LAK on r2SCAN geometries run on ZnSe (F-43m) with 6.25% of the Se atoms replaced by P (1.4×10²¹ cm⁻³), neutral dopants arranged periodically, fixed undoped r2SCAN cell, without spin-orbit interaction (remark: not checked against measurements) finished: shift on doping of the lowest level into which the valence band edge splits = -0.541 eV, spectral weight of the lowest level into which the valence band edge splits = 10 %, shift on doping of the second-lowest level into which the valence band edge splits = 0.206 eV, spectral weight of the second-lowest level into which the valence band edge splits = 89 %
LAK on r2SCAN+rVV10 geometries run on 2H-MoS2:Ge (P63/mmc, [Ge] = 7.7×10²⁰ cm⁻³, 2.08% of S sites), bulk layered structure, periodically repeated neutral impurities, r2SCAN+rVV10 lattice of the pure host, spin-orbit coupling not included (remark: not checked against measurements; the valence band edge is ill-defined) finished: shift on doping of the lowest level into which the valence band edge splits = -0.230 eV, spectral weight of the lowest level into which the valence band edge splits = 41 %, shift on doping of the second-lowest level into which the valence band edge splits = 0.308 eV, spectral weight of the second-lowest level into which the valence band edge splits = 55 %
LAK on r2SCAN geometries run on Ia-3 In2O3 with 9.5×10²⁰ I atoms/cm³ occupying 2.08% of the O positions, neutral dopants arranged periodically, fixed undoped r2SCAN cell, without spin-orbit interaction (remark: not checked against measurements) finished: shift on doping of the lowest level into which the valence band edge splits = -0.161 eV, spectral weight of the lowest level into which the valence band edge splits = 26 %, shift on doping of the second-lowest level into which the valence band edge splits = -0.059 eV, spectral weight of the second-lowest level into which the valence band edge splits = 11 %, shift on doping of the third-lowest level into which the valence band edge splits = -0.009 eV, spectral weight of the third-lowest level into which the valence band edge splits = 51 %
LAK on r2SCAN geometries run on InAlP2 (P-4m2) with 6.25% of the P sites occupied by Si (1.4×10²¹ cm⁻³), periodically doped ordered alloy, neutral impurities, r2SCAN cell parameters from before doping, excluding SOC (remark: not checked against measurements) finished: shift on doping of the lowest level into which the valence band edge splits (minority spin) = -0.305 eV, spectral weight of the lowest level into which the valence band edge splits (minority spin) = 18 %, shift on doping of the second-lowest level into which the valence band edge splits (minority spin) = 0.232 eV, spectral weight of the second-lowest level into which the valence band edge splits (minority spin) = 43 %, shift on doping of the third-lowest level into which the valence band edge splits (minority spin) = 0.578 eV, spectral weight of the third-lowest level into which the valence band edge splits (minority spin) = 30 %
r²SCAN run on 4H-SiC (space group P6₃mc) with 0.781% of the Si atoms replaced by N (3.8×10²⁰ cm⁻³), neutral dopant in a periodic supercell, quasi-cubic site with 4 C neighbors, undoped r2SCAN lattice parameters, Cs site symmetry, without SOC (remark: not checked against measurements; another form is close in energy, and other methods may prefer it) finished: shift on doping of the lowest level into which the valence band edge splits (minority spin) = -0.063 eV, spectral weight of the lowest level into which the valence band edge splits (minority spin) = 33 %, shift on doping of the second-lowest level into which the valence band edge splits (minority spin) = 0.002 eV, spectral weight of the second-lowest level into which the valence band edge splits (minority spin) = 49 %, shift on doping of the third-lowest level into which the valence band edge splits (minority spin) = 0.445 eV, spectral weight of the third-lowest level into which the valence band edge splits (minority spin) = 13 %
LAK on r2SCAN geometries run on Zn-doped 3C-SiC (F-43m) with 3.12% of the C sites substituted (1.5×10²¹ cm⁻³), neutral dopants arranged periodically, fixed undoped r2SCAN cell, without spin-orbit interaction (remark: not checked against measurements; the valence band edge is ill-defined) finished: shift on doping of the lowest level into which the valence band edge splits (majority spin) = -0.277 eV, spectral weight of the lowest level into which the valence band edge splits (majority spin) = 78 %, shift on doping of the second-lowest level into which the valence band edge splits (majority spin) = 1.487 eV, spectral weight of the second-lowest level into which the valence band edge splits (majority spin) = 19 %
r²SCAN run on Zn2SnO4 (P4122) with 12.5% of the Zn sites occupied by Ge (3.1×10²¹ cm⁻³), neutral dopant in a periodic supercell, site coordinated by 4 O, undoped r2SCAN lattice parameters, site symmetry 2, without SOC (remark: not checked against measurements; another form is close in energy, and other methods may prefer it) finished: shift on doping of the lowest level into which the valence band edge splits = -0.061 eV, spectral weight of the lowest level into which the valence band edge splits = 47 %, shift on doping of the second-lowest level into which the valence band edge splits = 0.017 eV, spectral weight of the second-lowest level into which the valence band edge splits = 43 %
HSE06 on r2SCAN+rVV10 geometries run on 2H-WSe2:P (P63/mmc, [P] = 6.7×10²⁰ cm⁻³, 2.08% of Se sites), bulk layered structure, periodically repeated neutral impurities, r2SCAN+rVV10 lattice of the pure host, spin-orbit coupling not included (remark: not checked against measurements) finished: shift on doping of the lowest level into which the valence band edge splits = -0.594 eV, spectral weight of the lowest level into which the valence band edge splits = 11 %, shift on doping of the second-lowest level into which the valence band edge splits = 0.175 eV, spectral weight of the second-lowest level into which the valence band edge splits = 88 %